Q: What does DFT-r2SCAN give for Mg2PbZrO6 (space group Fm-3m)?
A: The ρ is 5.260 g cm⁻³, the average nearest-neighbour interatomic distance is 2.216 Å, the unit-cell edge length a is 8.240 Å and the ⟨dNN⟩ (Mg site, 12-fold coordination) is 2.913 Å.

Q: What does DFT-PBEsol give for CoNi3 (space group P63/mmc)?
A: The ΔHf is 0.0 eV atom⁻¹.

Task: estimate the DFT-PBEsol result for MnFe3 (space group Pm-3m, cubic) (+0.5% biaxial strain in the (001) plane) (remark: doubtful).
Answer: volume 10 Å^3/atom

Task: estimate the PBEsol0 result for thortveitite-type In2Si2O7.
Answer: calculated smallest valence-to-conduction band gap at the same k-point 5.135 eV